Simulation summary

compound & symmetry & functional & density ρ [g/cm³] \\
\hline
Mn$_3$FeSn$_2$(PO$_4$)$_6$ & #1 & r2SCAN+U & 3.83 \\
SrLaMgTaO6 & F-43m & r²SCAN & 6.96 \\
Ba3Ca & P4/mmm & r²SCAN & 3.13 \\
CsRbCO$_3$ & #15 & r²SCAN & 4.05 \\